According to r2SCAN+rVV10, the band of the symmetric C-H stretch of CH3 bonded to Si (5 modes per cell) at the reacting site after the step O-H* + SiMe3(NMe2) → O-SiMe3* + HNMe2 on α-cristobalite SiO2(101) with a trimethylsiloxy grafting density of 2.4 nm⁻² and 2.4 OH groups per nm² (cell area 1.6 nm²) (remark: such values missed their lab check in r2SCAN+rVV10; one of several forms of this termination; the product may have lower forms) has an intensity-weighted band centre (harmonic) of 3019 cm^-1, a Morse-corrected vibrational frequency of 2893 cm^-1 and a vibrational wavenumber in the harmonic approximation with hydrogen exchanged for deuterium of 2171 cm^-1.